| Compound | Case | Functional | Remark | Result |
|---|---|---|---|---|
| low-density amorphous InGaZnO4 (5.53 g/cm³) | O atom (bonded to 1 In, 1 Ga and 1 Zn; 1.96 Å from the defect) at an O vacancy holding two H (charge +2; as one H on metal and a hydroxyl; the missing O was bonded to 2 In, 1 Ga and 1 Zn; nearest metals Ga at 1.7 Å, Zn at 2.0 Å, In at 2.6 Å, In at 2.9 Å and Ga at 3.1 Å) | HSE06 on r2SCAN geometries | such values missed their lab check; a learned potential made the glass | C_Q(¹⁷O) -4.76 MHz |
| amorphous phase of In-Ga-Zn-O with 2:3:1 cation stoichiometry | O atom (bonded to 2 In, 1 Ga and 1 Zn; 3.21 Å from the defect) at an O vacancy holding one H (charge -1; as H on metal; the missing O was bonded to 1 In and 2 Ga; nearest metals Ga at 2.0 Å, In at 2.1 Å, Ga at 2.2 Å, Ga at 2.6 Å and Ga at 3.4 Å) | DFT-r2SCAN | such values missed their lab check; a learned potential made the glass; it may ionize in a larger cell; metals trap two of the electrons, and in HSE06 such forms are almost never as stable as charge +1 | C_Q(¹⁷O) -3.42 MHz; η (EFG) 0.52 |
| amorphous gallium zinc oxide with an atomic Ga:Zn ratio of 2:1 | O atom (bonded to 2 Ga and 1 Zn; 1.91 Å from the defect) at interstitial H (charge -1; as a hydroxyl; nearest metals Ga at 2.5 Å, Ga at 2.5 Å, Zn at 2.9 Å, Ga at 3.0 Å and Ga at 3.2 Å) | HSE06 on r2SCAN geometries | such values missed their lab check; a learned potential made the glass; metals trap two of the electrons, and in HSE06 such forms are almost never as stable as charge +1; includes a lasting rearrangement of the glass | C_Q(¹⁷O) 3.88 MHz |
| amorphous phase of In-Ga-Zn-O with 2:1:3 cation stoichiometry | O atom (bonded to 3 In and 1 Zn; 3.64 Å from the defect) at an O vacancy (charge 0; the missing O was bonded to 1 In, 2 Ga and 1 Zn; nearest metals Ga at 1.5 Å, In at 1.9 Å, Zn at 2.0 Å, Ga at 2.4 Å and In at 3.2 Å) | DFT-r2SCAN | such values missed their lab check; a learned potential made the glass | C_Q(¹⁷O) 2.93 MHz; η (EFG) 0.34 |
| amorphous In-Ga oxide (In:Ga = 3:1) | O atom (bonded to 3 In and 1 Ga at 1.82 to 2.34 Å), defect-free, quenched sample 3 | LAK on r2SCAN geometries | such values missed their lab check; a learned potential made the glass | C_Q(¹⁷O) -1.68 MHz |
| amorphous Ga2O3 (a-Ga2O3) | O atom (bonded to 3 Ga at 1.84 to 1.89 Å), quenched, defect-free, sample ID 1 | HSE06 on r2SCAN geometries | such values missed their lab check; a learned potential made the glass | C_Q(¹⁷O) 5.89 MHz |
| amorphous gallium zinc oxide with an atomic Ga:Zn ratio of 5:1 | O atom (bonded to 2 Ga and 1 Zn at 1.83 to 1.98 Å), quenched, defect-free, sample ID 1 | LAK on r2SCAN geometries | such values missed their lab check; a learned potential made the glass | C_Q(¹⁷O) 4.30 MHz |
| amorphous phase of In-Ga-Zn-O with 3:1:2 cation stoichiometry | O atom (bonded to 2 In and 2 Zn at 1.95 to 2.21 Å), quenched, defect-free, sample ID 6 | HSE06 on r2SCAN geometries | such values missed their lab check; a learned potential made the glass | C_Q(¹⁷O) 1.67 MHz |
| amorphous indium gallium oxide with an atomic In:Ga ratio of 1:5 | O atom (bonded to 2 In and 2 Ga; 3.19 Å from the defect) at an O vacancy (charge 0; the missing O was bonded to 3 Ga; nearest metals Ga at 1.4 Å, Ga at 1.5 Å, Ga at 2.3 Å, Ga at 2.7 Å and Ga at 3.4 Å) | HSE06 on r2SCAN geometries | such values missed their lab check; a learned potential made the glass; includes a lasting rearrangement of the glass | C_Q(¹⁷O) -2.07 MHz |
| amorphous gallium zinc oxide with an atomic Ga:Zn ratio of 1:5 | O atom (bonded to 4 Zn at 1.93 to 2.08 Å), quenched, defect-free, sample ID 2 | LAK on r2SCAN geometries | such values missed their lab check; a learned potential made the glass | C_Q(¹⁷O) -1.91 MHz |
| amorphous In2O3 (a-In2O3) | O atom (bonded to 3 In; to 4 In without the defect; 2.82 Å from the defect) at an O vacancy holding one H (charge +1; as H on metal; the missing O was bonded to 3 In; nearest metals In at 2.0 Å, In at 2.2 Å, In at 2.5 Å, In at 3.2 Å and In at 3.7 Å) | LAK on r2SCAN geometries | such values missed their lab check; a learned potential made the glass | C_Q(¹⁷O) 4.46 MHz |
| amorphous indium gallium oxide with an atomic In:Ga ratio of 1:1 | O atom (bonded to 1 In and 3 Ga; 3.93 Å from the defect) at interstitial H (charge -1; as a hydroxyl; nearest metals Ga at 2.5 Å, In at 2.6 Å, Ga at 2.8 Å, In at 3.2 Å and In at 3.3 Å) | LAK on r2SCAN geometries | such values missed their lab check; a learned potential made the glass; metals trap two of the electrons, and in HSE06 such forms are almost never as stable as charge +1 | C_Q(¹⁷O) -3.18 MHz |
| amorphous In-Ga-Zn oxide (In:Ga:Zn = 1:3:2) | O atom (bonded to 2 In and 2 Ga; 3.36 Å from the defect) at an O vacancy (charge +2; the missing O was bonded to 3 Ga; nearest metals Ga at 1.9 Å, Ga at 1.9 Å, Ga at 2.4 Å, Zn at 2.7 Å and Zn at 3.1 Å) | HSE06 on r2SCAN geometries | such values missed their lab check; a learned potential made the glass | C_Q(¹⁷O) 2.51 MHz |
| amorphous In-Ga-Zn oxide (In:Ga:Zn = 4:1:1) | O atom (bonded to 1 In, 1 Ga and 1 Zn at 1.84 to 2.12 Å), defect-free, quenched sample 2 | LAK on r2SCAN geometries | such values missed their lab check; a learned potential made the glass | C_Q(¹⁷O) 5.12 MHz |
| amorphous indium zinc oxide with an atomic In:Zn ratio of 1:2 | O atom (bonded to 1 In and 3 Zn at 1.99 to 2.20 Å) (the lower in coupling of 2 such), quenched, defect-free, sample ID 1 | r2SCAN with semicore states | such values missed their lab check; a learned potential made the glass | C_Q(¹⁷O) 2.39 MHz |
| amorphous phase of In-Ga-Zn-O with 2:1:2 cation stoichiometry | O atom (bonded to 3 In and 1 Ga; 3.66 Å from the defect) at an O vacancy holding two H (charge +2; as one H on metal and a hydroxyl; the missing O was bonded to 2 In, 1 Ga and 1 Zn; nearest metals Zn at 1.9 Å, In at 2.2 Å, Ga at 2.4 Å, In at 2.6 Å and Zn at 3.2 Å) | HSE06 on r2SCAN geometries | such values missed their lab check; a learned potential made the glass | C_Q(¹⁷O) 2.51 MHz |
| amorphous indium zinc oxide with an atomic In:Zn ratio of 1:1 | O atom (bonded to 2 In and 2 Zn at 1.97 to 2.40 Å), quenched, defect-free, sample ID 2 | DFT-r2SCAN | such values missed their lab check; a learned potential made the glass | C_Q(¹⁷O) 3.73 MHz; η (EFG) 0.39 |
| amorphous phase of In-Ga-Zn-O with 2:2:1 cation stoichiometry | O atom (bonded to 1 In, 1 Ga and 2 Zn at 1.83 to 2.21 Å), quenched, defect-free, sample ID 6 | DFT-r2SCAN | such values missed their lab check; a learned potential made the glass | C_Q(¹⁷O) -3.71 MHz; η (EFG) 0.77 |
| amorphous phase of In-Ga-Zn-O with 5:1:6 cation stoichiometry | O atom (bonded to 2 In and 1 Zn; to 3 In and 1 Zn without the defect; 2.76 Å from the defect) at an O vacancy holding one H (charge -1; as H on metal; the missing O was bonded to 1 In, 1 Ga and 1 Zn; nearest metals In at 1.7 Å, In at 2.0 Å, In at 2.3 Å, Zn at 2.3 Å and Zn at 3.7 Å) | DFT-r2SCAN | such values missed their lab check; a learned potential made the glass; the structure isn't a minimum in HSE06; metals trap two of the electrons, and in HSE06 such forms are almost never as stable as charge +1 | C_Q(¹⁷O) 4.46 MHz; η (EFG) 0.77 |
| amorphous In-Ga-Zn oxide (In:Ga:Zn = 1:1:2) | O atom (neighbours Zn at 1.95 Å (which has 4 O), Zn at 2.02 Å (4 O), In at 2.10 Å (6 O), In at 2.19 Å (4 O); 3.03 Å from the defect) at interstitial H (charge -1; as H on metal; nearest metals Zn at 1.7 Å, In at 1.9 Å, Zn at 2.7 Å, Ga at 2.9 Å and Zn at 3.4 Å) | DFT-r2SCAN | such values missed their lab check; a learned potential made the glass; usually not the lowest form at this charge; includes a lasting rearrangement of the glass | C_Q(¹⁷O) 2.37 MHz; η (EFG) 0.62 |
| amorphous phase of In-Ga-Zn-O with 1:2:1 cation stoichiometry | O atom (bonded to 2 In and 1 Ga; 2.76 Å from the defect) at an O vacancy holding two H (charge 0; as two H on metals; the missing O was bonded to 3 In; nearest metals In at 2.1 Å, In at 2.1 Å, In at 2.1 Å, Ga at 3.2 Å and Zn at 3.7 Å) | LAK on r2SCAN geometries | such values missed their lab check; a learned potential made the glass | C_Q(¹⁷O) 4.44 MHz |
| amorphous phase of In-Ga-Zn-O with 1:1:4 cation stoichiometry | O atom (bonded to 1 In and 3 Zn at 1.96 to 2.11 Å) (the lower in coupling of 2 such), quenched, defect-free, sample ID 4 | LAK on r2SCAN geometries | such values missed their lab check; a learned potential made the glass; the sign means little, as η is near 1 | C_Q(¹⁷O) -2.10 MHz |
| amorphous phase of In-Ga-Zn-O with 4:2:3 cation stoichiometry | O atom (bonded to 1 In, 1 Ga and 1 Zn; 3.05 Å from the defect) at an O vacancy holding one H (charge -1; as H on metal; the missing O was bonded to 2 In and 2 Zn; nearest metals Zn at 1.8 Å, Zn at 1.9 Å, In at 2.1 Å, In at 2.5 Å and Zn at 3.6 Å) | HSE06 on r2SCAN geometries | such values missed their lab check; a learned potential made the glass; it may ionize in a larger cell; metals trap two of the electrons, and in HSE06 such forms are almost never as stable as charge +1 | C_Q(¹⁷O) 4.74 MHz |
| amorphous phase of In-Ga-Zn-O with 1:3:6 cation stoichiometry | O atom (bonded to 4 Zn; 3.51 Å from the defect) at interstitial H (charge -1; as a hydroxyl; nearest metals Zn at 2.4 Å, Zn at 2.4 Å, In at 2.6 Å, Zn at 2.7 Å and Zn at 2.7 Å) | DFT-r2SCAN | such values missed their lab check; a learned potential made the glass; metals trap two of the electrons, and in HSE06 such forms are almost never as stable as charge +1 | C_Q(¹⁷O) 1.66 MHz; η (EFG) 0.81 |
| amorphous Ga-Zn oxide (Ga:Zn = 1:1) | O atom (bonded to 2 Ga and 1 Zn; 3.91 Å from the defect) at interstitial H (charge -1; as a hydroxyl; nearest metals Ga at 2.3 Å, Zn at 2.5 Å, Zn at 2.8 Å, Zn at 2.9 Å and Zn at 3.0 Å) | DFT-r2SCAN | such values missed their lab check; a learned potential made the glass; metals trap two of the electrons, and in HSE06 such forms are almost never as stable as charge +1; includes a lasting rearrangement of the glass | C_Q(¹⁷O) 4.29 MHz; η (EFG) 0.59 |
| amorphous phase of In-Ga-Zn-O with 10:1:1 cation stoichiometry | O atom (bonded to 2 In and 1 Ga; 2.83 Å from the defect) at an O vacancy holding two H (charge 0; as two H on metals; the missing O was bonded to 3 In; nearest metals In at 1.7 Å, In at 2.3 Å, In at 2.3 Å, In at 3.1 Å and In at 3.6 Å) | DFT-r2SCAN | such values missed their lab check; a learned potential made the glass | C_Q(¹⁷O) 6.36 MHz; η (EFG) 0.18 |
| amorphous indium zinc oxide with an atomic In:Zn ratio of 1:3 | O atom (bonded to 2 In and 2 Zn; 3.07 Å from the defect) at interstitial H (charge -1; as a hydroxyl; nearest metals Zn at 2.6 Å, In at 2.7 Å, In at 2.8 Å, Zn at 2.9 Å and Zn at 2.9 Å) | DFT-r2SCAN | such values missed their lab check; a learned potential made the glass; it may ionize in a larger cell; metals trap two of the electrons, and in HSE06 such forms are almost never as stable as charge +1; the sign means little, as η is near 1 | C_Q(¹⁷O) 2.08 MHz; η (EFG) 0.92 |
| amorphous indium gallium oxide with an atomic In:Ga ratio of 2:1 | O atom (neighbours Ga at 1.95 Å (which has 5 O), Ga at 2.11 Å (4 O), In at 2.15 Å (5 O), In at 2.22 Å (5 O); 2.49 Å from the defect) at an O vacancy holding two H (charge 0; as two H on metals; the missing O was bonded to 3 In and 1 Ga; nearest metals Ga at 1.9 Å, In at 2.2 Å, In at 2.3 Å, In at 2.5 Å and In at 3.4 Å) | DFT-r2SCAN | such values missed their lab check; a learned potential made the glass; the sign means little, as η is near 1 | C_Q(¹⁷O) -1.59 MHz; η (EFG) 0.97 |
| amorphous indium zinc oxide with an atomic In:Zn ratio of 2:1 | O atom (bonded to 2 In and 2 Zn; 2.77 Å from the defect) at interstitial H (charge -1; as H on metal; nearest metals Zn at 1.6 Å, In at 2.1 Å, In at 3.1 Å, In at 3.6 Å and Zn at 3.6 Å) | HSE06 on r2SCAN geometries | such values missed their lab check; a learned potential made the glass; usually not the lowest form at this charge; the sign means little, as η is near 1 | C_Q(¹⁷O) 1.27 MHz |
| amorphous phase of In-Ga-Zn-O with 2:1:1 cation stoichiometry | O atom (bonded to 2 In, 1 Ga and 1 Zn at 1.84 to 2.21 Å), quenched, defect-free, sample ID 4 | r2SCAN with semicore states | such values missed their lab check; a learned potential made the glass | C_Q(¹⁷O) -2.60 MHz |
| amorphous phase of In-Ga-Zn-O with 3:1:1 cation stoichiometry | O atom (bonded to 4 In at 2.09 to 2.48 Å), quenched, defect-free, sample ID 4 | r2SCAN with semicore states | such values missed their lab check; a learned potential made the glass | C_Q(¹⁷O) -2.77 MHz |